Simulation summary

compound & case & theory & remark & stable charge with the Fermi level at the VBM of 4H-SiC [e] & stable charge with the Fermi level at the CBM of 4H-SiC [e] \\
\hline
V_Si near the interface of SiO$_2$ on the polar faces of 4H-SiC, model 4 & in 4H-SiC, 6.4 Å from C-face SiO$_2$/4H-SiC(000$\bar{1}$) interface 2, site coordinated by 4 C & HISS & one site in one model; shallow levels aren't counted; the defect moves or rebonds away from this site & 2 & -3 \\